LaYTa2O8 (P2/c), 2 + 2 superlattice; DFT-HSE06; formation energy: -3.42 eV/atom
ordered Mg0.75Zn0.25Se0.25S0.25Te0.5 (#25), (1,1) superlattice; PET-MAD-S 1.6 (machine-learned potential); shear modulus (Hill average): 18.56 GPa; Young's modulus (Hill average): 49.04 GPa; highest zone-centre vibration of the computed cell: 329.7 cm⁻¹; Poisson's ratio (Hill average): 0.321; longitudinal speed of sound in a polycrystal: 4.317 km/s; transverse speed of sound in a polycrystal: 2.216 km/s
Cs3Rb3TeSe5 (#157), (2,2) superlattice; DFT-r2SCAN; volume: 44.1 Å³/atom
Y4CdAuZn2 (#10), (2,2) superlattice; DFT-r2SCAN; density of states within about 0.4 eV of the Fermi level: 0.678 states/eV per atom
ordered Mg0.5Cd0.5Sc2O (#166), (1,1) superlattice; HISS; density of states within about 0.4 eV of the Fermi level: 0.426 states/eV per atom
V4MoWMnFe (#25), (1,1) superlattice; SevenNet-0 (machine-learned potential); bulk modulus: 208 GPa
V3Mo3Si2 (R32), 1 + 1 superlattice; DFT-r2SCAN; density: 7.576 g/cm³; mean distance to the nearest neighbour: 2.449 Å; lattice constant a: 6.754 Å; lattice constant c: 8.270 Å; mean distance from Mo to its 14 nearest neighbours: 2.778 Å; mean distance from V to its 14 nearest neighbours: 2.772 Å
ordered Si0.5Ge0.5O2 (#17), (2,2) superlattice; MS0; electron effective mass: 0.58 m_e